clean Mo(110), reaction pyrrole → NC4H4* + H* (by N-H scission), cell footprint 1.12 nm² by r2SCAN+rVV10 (remark: not checked against measurements) -> reaction energy from the separated reactants to the adsorbed products, with the surface annealed -2.99 eV
TMS-capped α-cristobalite SiO$_{2}$(101) (2.4 OTMS/nm², 2.4 OH/nm²), etch step (*O)Si(CH3)3 + FNO(g) → (*O)SiF(CH3)2 + CH3(NO)(g) (FNO replacing CH3), simulation cell with a 1.63 nm² cross-section parallel to the surface by RPBE//r2SCAN+rVV10 (remark: not checked against measurements; a structure isn't fully relaxed) -> energy of reaction from the isolated reactants to the adsorbed products, without desorption -1.58 eV
the reaction Al(Me-amd)I* → AlI* + Me-amd* on Al/Sc-terminated Al3Sc(111), Me-amd: N,N'-dimethylacetamidinate by rev-vdW-DF2 (remark: this method puts whole depositions too far uphill) -> energy change of the surface reaction, each species adsorbed on its own 0.20 eV
bare W(110), reaction Mo(CO)6 → Mo(CO)5* + CO* at a full inhibitor layer of butanal (bound by butanal → C4H7O* + ½ H2; 4.0 per nm²), less one molecule per cell,, 1.48 nm² cell by rev-vdW-DF2//r2SCAN+rVV10 (remark: not checked against measurements) -> E(adsorbed products) − E(separated reactants) -2.70 eV
SiH$_{3}$CH$_{2}$CHCH$_{2}$(a) → SiH$_{2}$CH$_{2}$CHCH$_{2}$(a) + H(a) on the Si-terminated (111) face of NiSi$_{2}$ by rev-vdW-DF2 (remark: not checked against measurements) -> energy change of the surface reaction, each species adsorbed on its own -0.65 eV
otherwise adsorbate-free Si(001)-(2×1), reaction SiHCl* → SiCl* + H* (decomposition of an adsorbed fragment; the group's H moves to a surface Si atom that is bonded to its site) bridging neighbouring atoms of two dimers in one row (Si and Si), cell cross-section 2.36 nm² parallel to the surface by RPBE//r2SCAN+rVV10 (remark: not checked against measurements; a state with two lone dangling bonds may have a lower, spin-polarized form; its electronic state is in doubt) -> reaction energy (ΔE$_{rxn}$) -0.20 eV
elementary step *BN → *B + *N on Ir(211) by rev-vdW-DF2 (remark: not checked against measurements) -> energy change of the surface reaction, each species adsorbed on its own -0.01 eV
SiH$_{2}$I$_{2}$* → SiHI$_{2}$* + H* step on the Si-terminated PtSi(011) slab (axes b < a < c) by rev-vdW-DF2 (remark: not checked against measurements) -> energy change of the surface reaction, each species adsorbed on its own -1.37 eV